DFT results

## a-HfO2 slab with 6.7 surface OH per nm², reaction AlMe2(OiPr) → AlMe(OiPr)* + Me* (AlMe2(OiPr) = isopropoxodimethylaluminium), surface cell area 1.19 nm²
r2SCAN+rVV10 results
remark: this method missed its lab check on barriers; includes a rearrangement of the surface; one patch of a glass that a learned potential made
surface reaction barrier starting from the adsorbed state: 0.77 eV

## tetragonal hafnium silicate (HfSiO4) (I41/amd), B_Hf center
r2SCAN with HSE06 band edges + a polaron self-interaction correction results
remark: the host's gap may be too narrow; the carriers probably lie mostly on the host's atoms; this method missed its lab check
(0/−) thermodynamic transition level above the valence band edge: 1.89 eV
(0/−) thermodynamic transition level below the conduction band edge: 5.35 eV

## hydrogen interstitial in low-density a-InGaZnO4 with a density of 4.75 g cm⁻³, E_F = E_CBM, μ = ½E(H2)
DFT-HSE06 results
remark: a learned potential made the glass; not checked against measurements
standard deviation over samples of the formation energy at the most stable site, charge +1: 0.19 eV
standard deviation of the per-sample minimum formation energy over sites for q = -1 (non-hydride configurations excluded at q = -1): 0.15 eV

## HfCp2Me2 adsorbed on hydroxylated α-Al2O3(0001), with 15.3 bridging OH per nm², coverage 0.73 per nm², intact
r2SCAN+rVV10 results
substrate deformation energy E_def,sub: 0.04 eV
adsorbate strain energy (distortion/interaction analysis): 0.02 eV
interaction energy of adsorbate and substrate frozen in their adsorbed geometries: -0.98 eV
E_ads,nl (nonlocal dispersion part of the adsorption energy): -0.53 eV

## the transition state of the gas-phase insertion SiH2Cl2 + SiF2 → SiH2ClSiClF2, singlet path
ωB97X-D3(BJ) results
magnitude of the imaginary vibrational frequency: 225 cm^-1
q_Hirshfeld (first reactant fragment): 0.00 e

## graphene-supported single Sb adatom, adsorbed without reacting with the surface
DFT-PBEsol results
remark: the same calculation in r2SCAN+rVV10 missed its lab check
atomic binding energy to the surface, referenced to the atom in vacuum (positive if bound): 0.04 eV

## Ta5Ge3B (P63/mcm), r2SCAN structure
LAK + Boltzmann transport with a constant relaxation time results
remark: the same calculation in r2SCAN missed its lab check on Hall coefficients for a constant mean free path; a component's sign depends on the scattering that is assumed
normal Hall coefficient at 295 K (low field along a, negative for n-type conduction): -6.64 ×10⁻¹⁰ m³/C
ordinary Hall resistivity per unit field ρ_H/B at 295 K for weak B along c (negative for electron-like conduction): -2.61 ×10⁻¹⁰ m³/C
direction-averaged ordinary low-field Hall coefficient R_H at 295 K (negative for electrons): -5.30 ×10⁻¹⁰ m³/C

## Pca2_1 ZrO2:(Al,Y) with 6.25% Al and 6.25% Y on the cation sublattice and 3.12% charge-compensating V_O on the O sublattice, fully relaxed, one Zr28Al2Y2O62 special quasirandom structure (SQS), single-domain, x_1 along the long axis and x_3 along P, with P referenced to fluorite
DFT-r2SCAN results
remark: not checked against measurements; a more distorted form of the stress-free polar phase is lower
C44: 72 GPa
C55: 48 GPa
C66: 93 GPa

## gaseous Rh(C5Me5)(CO), name: carbonyl(pentamethylcyclopentadienyl)rhodium
r2SCAN-D4//ωB97X-D3(BJ) results
remark: not checked against measurements; lacks the spin-orbit correction
first VDE of the corresponding monoanion: 1.50 eV

## Ta-for-Al substitution at the Σ5 (310)[001] symmetric tilt grain boundary in RuAl of CsCl type, substitutional at an Al site 3.2 Å from the GB plane, one solute per 0.84 nm²
DFT-r2SCAN results
remark: not checked against measurements
segregation energy from substitutional solution in the RuAl bulk (negative when the solute is bound): 0.32 eV

## the Si vacancy on Rh-terminated Pnma Rh2Si(100), ideal cut, lowest-energy termination
RPBE + transition-state theory with r2SCAN vibrations results
remark: the same calculation in r2SCAN missed its lab check on pure metals' adatoms
base-10 logarithm of the defect diffusion coefficient (cm²/s) across [010] at 300 °C: -17.9
log10 of the surface mass-transport diffusivity δD (cm³/s) at 100 °C across [010], stoichiometric crystal: -43.2
log10 of the surface mass-transport diffusivity δD (cm³/s) at 300 °C across [010], stoichiometric crystal: -31.2
log10 of the surface mass-transport diffusivity δD (cm³/s) at 400 °C across [010], stoichiometric crystal: -27.9

## HF on O/Ru(0001) at an O precoverage of 9.8 atoms/nm², supercell area of 1.02 nm²
rev-vdW-DF2 results
remark: this method missed its lab check on clean surfaces
E_ads (negative if bound): -0.46 eV

## Ru substituting for one Sc atom at a depth of 4.9 Å in Al/Sc-terminated Al3Sc(111)
rev-vdW-DF2 results
height of Ru relative to the top atomic plane of the clean surface: -4.74 Å
off-site displacement of Ru: 0.46 Å
shortest d(Ru–Al): 2.55 Å
Bader charge of the ruthenium atom: -2.34 e
maximum displacement of the host atoms: 0.16 Å

## ZrF4 (β polymorph), (100) surface, reaction Zr(HCOO)3* + F* + HCOOH(g) → Zr(HCOO)4* + HF(g) at a top Zr atom (originally bonded to 6 F), 1.54 nm² supercell
HSE06-D3(BJ)//r2SCAN+rVV10 results
remark: not checked against measurements; a state may be metastable
ΔE of ligand uptake: 0.78 eV

## scandium–selenium neutral-atom pair in isolation, lowest electronic state found, head-on collision, vs. center-of-mass energy
scalar-relativistic PBE0 results
remark: not checked against measurements
r_min(E = 1 eV): 1.738 Å
r_min(E = 3 eV): 1.676 Å
r_min(E = 10 eV): 1.533 Å
r_min(E = 30 eV): 1.316 Å
r_min(E = 100 eV): 1.034 Å
r_min(E = 300 eV): 0.781 Å

## wurtzite aluminum nitride, O_N center, charge 0, spin 1/2, about Cs symmetry, nucleus: Al with 4 N at 1.89 to 1.92 Å, 2.95 Å from the atom with the most spin
PBEsol on HSE06 geometries results
remark: this charge is never the stable one; the isotropic part lacks core polarization
²⁷Al Fermi contact coupling A_iso: -4.38 MHz
²⁷Al dipolar hyperfine coupling b (A_∥ = a_iso + 2b): 2.44 MHz